{"formula": "Hg2SeTe", "sg": "P3m1", "xc": "SG4", "min. optical phonon freq. at Γ (imag. as negative) [cm-1]": 16.88}
{"formula": "CsInS2", "sg": "I-4m2", "xc": "WC", "min. optical phonon freq. at Γ (imag. as negative) [cm-1]": 61.39}
{"formula": "SrNb2Cu2", "sg": "I4/mmm", "xc": "HSE06", "min. optical phonon freq. at Γ (imag. as negative) [cm-1]": -82.61}
{"formula": "RhPt2Si", "sg": "C2/m", "xc": "MACE-MPA-0 (machine-learned potential)", "min. optical phonon freq. at Γ (imag. as negative) [cm-1]": 49.46}
{"formula": "TiGeN2O", "sg": "Cc", "xc": "HSE06", "min. optical phonon freq. at Γ (imag. as negative) [cm-1]": 136.5}
{"formula": "ZnIn2S2Se2", "sg": "P1", "case": "P = 6 GPa", "xc": "HSE06", "min. optical phonon freq. at Γ (imag. as negative) [cm-1]": 73.34}
{"formula": "NaCa4B3N6", "sg": "Im-3m", "xc": "rVV10", "min. optical phonon freq. at Γ (imag. as negative) [cm-1]": 114.9}
{"formula": "InAlGa2TeSe3", "sg": "Cm", "case": "(100) biaxial strain, ε = -0.8%", "xc": "rVV10", "min. optical phonon freq. at Γ (imag. as negative) [cm-1]": 44.07}
{"formula": "ZrTiV2Si2", "sg": "P4mm", "xc": "HSE06", "min. optical phonon freq. at Γ (imag. as negative) [cm-1]": 160.8}
{"formula": "SnGe5C2", "sg": "R3m", "xc": "r2SCAN", "min. optical phonon freq. at Γ (imag. as negative) [cm-1]": 53.22}
{"formula": "SnO2", "sg": "I4/m", "xc": "r2SCAN", "min. optical phonon freq. at Γ (imag. as negative) [cm-1]": 88.20}
{"formula": "Lu2PdAg", "sg": "P4/mmm", "case": "+0.5% [110] uniaxial strain", "xc": "PBEsol", "min. optical phonon freq. at Γ (imag. as negative) [cm-1]": 68.93}